Simulation summary

| Compound | Symmetry | Functional | Result |
|---|---|---|---|
| LuInGa2O6 | P-1, no. 2 | r²SCAN | theoretical Eg^dir 2.89 eV |
| LiZn2BS4 | Pmn2_1, no. 31 | G0W0 from r²SCAN (with r²SCAN's spin-orbit coupling added) | theoretical minimum direct band gap (G0W0+SOC) 4.83 eV; theoretical ΔEg (direct minus fundamental, SOC-corrected G0W0) 0.09 eV |